DFT results

Formula  Case  Functional  Remark  Lowest stable q [e]
diamond cubic Si  pair made of a Si interstitial and As on a lattice site  DFT-HSE06  As_Si–Si_i(-1) has rearranged away from the named sites; shallow levels aren't counted  -1
zinc-blende Si0.5Ge0.5  pair made of the F interstitial and a substitutional P impurity at the Si site, ordered alloy  DFT-HSE06  shallow levels aren't counted  0